Calculated properties

DFT (r2SCAN) gives the body-centered cubic Mo (001) surface (9.4 Å thick film) a WF of 3.76 eV. In the lab, the (001) surface of Mo (Im-3m) shows a work function of 4.5 eV (single crystal, (001) face, thermionic emission).

MACE-MPA-0+D3(BJ) (machine-learned potential) predicts that Sb8S6TeSe5 (space group Pm) has a volume per atom of 26.2 A^3/atom.

optB86b-vdW gives the rhombohedral Bi (101̄1) surface (15.1 Å thick film) (remark: doubtful) an electronic density of states near the Fermi level (within about 0.2 eV) of 0.224 states/eV per atom.

DFT-PBEsol gives the ordered Ta₀.₅Nb₀.₅N (112̄0) surface (space group P6̄m2) (5.9 Å thick film) a WF of 4.24 eV.